Simulation summary

BeHgZn2S3Se (Cm) by hybrid DFT (HSE06) → density ρ 5.191 g/cm3, average nearest-neighbor distance ⟨d_NN⟩ 2.296 Å, lattice parameter a 14.37 Å, cell length b 3.864 Å, cell length c 6.679 Å, interaxial angle β in the conventional cell 117.2 degrees
V6WFe (Amm2), +0.5% biaxial strain in the (001) plane by DFT-PBEsol → DOS within ~0.2 eV of E_F 1.063 states/eV per atom, strain energy 0.507 meV/atom, mean in-plane normal stress in the tension-positive convention 1.331 GPa
hcp Ni, shear strain of +1.5% between the [0001] and [1-100] directions by DFT (r2SCAN) → magnetization M 0.70 Bohr magnetons per atom; vs measured: unstrained Ni (Fm-3m): saturation moment per atom = 0.6 μB (bulk value)
AgYS2O8 (C2/m) by hybrid DFT (HSE06) → strong-absorption onset (α = 10 μm⁻¹) 7.755 eV, reflectance R at λ = 589 nm 5.326 %, optical constant n at 589 nm 1.600, optical extinction coefficient at a wavelength of 589 nm 0.000, optical constant n at 193 nm 1.785, optical extinction coefficient at a wavelength of 193 nm 0.016